First-principles data

Rh (rhodium) (Fm-3m, No. 225), aluminum atoms randomly occupying rhodium lattice sites, concentration of 5.8 per 100 host sites
functional: DFT-PBEsol
typical distance from Al to the nearest Al: 3.44 Å
typical distance from Al to the nearest Rh: 2.64 Å
typical distance from Rh to the nearest Rh: 2.65 Å

wurtzite Ga0.75Sc0.25N with Gd on 2.08% of the cation sites, stress-free, one quasi-random Ga35Sc12GdN48 cell
functional: DFT-PBEsol
remark: not checked against measurements
lattice constant a: 3.281 Å
lattice constant c: 5.208 Å

breakdown of Al(CH2CHCH2)Cl already adsorbed on Al/Rh-terminated RhAl(110) into AlCl* and CH2CHCH2*
functional: optB88-vdW//rev-vdW-DF2
remark: the same calculation in rev-vdW-DF2 missed its lab check
activation barrier from the adsorbed reactant: 0.30 eV

amorphous In-Ga-Zn-O (In:Ga:Zn = 2:1:1), In atom (bonded to 5 O; 3.91 Å from the defect) at an O vacancy (charge +2; the missing O was bonded to 1 In, 1 Ga and 1 Zn; nearest metals Ga at 2.1 Å, Zn at 2.1 Å, In at 2.3 Å, In at 3.7 Å and In at 3.8 Å)
functional: HSE06 on r²SCAN geometries
remark: such values missed their lab check, which had only other elements; a learned potential made the glass
quadrupole coupling C_Q of ¹¹⁵In: -288 MHz

dissociative ionization of gaseous Al(O2CH) by electron impact yielding Al⁺ + O2CH + 2 e⁻
functional: ωB97M-V//ωB97X-D3(BJ)
remark: not checked against measurements
thermochemical threshold energy at 0 K: 11.18 eV

two-atom system of uncharged Ba and Hf in free space, lowest-energy electronic solution found, classical scattering integral over the repulsive part of the pair potential, energy as E_CM
functional: scalar-relativistic r²SCAN
remark: not checked against measurements
momentum-transfer cross section (at 100 eV): 5.82 Å²
momentum-transfer cross section (at 300 eV): 3.73 Å²
momentum-transfer cross section (at 1000 eV): 2.12 Å²
momentum-transfer cross section (at 3000 eV): 1.20 Å²

hcp MoH
functional: rev-vdW-DF2
remark: not checked against measurements
formation energy: 0.00 eV/atom

4H-silicon carbide (P63mc, No. 186), (V_Si–F_C) defect complex, at the hexagonal C site and the quasi-cubic Si site, total magnetic moment 0 μB (charge -1) and 1 μB (charge -2), metastable state of charge -2
functional: DFT-HSE06
remark: such barriers missed their lab check, and real ones can be far lower
classical capture barrier from the configuration-coordinate curves (electron capture at charge -1): 0.01 eV
Marcus capture barrier (electron capture at charge -1): 0.02 eV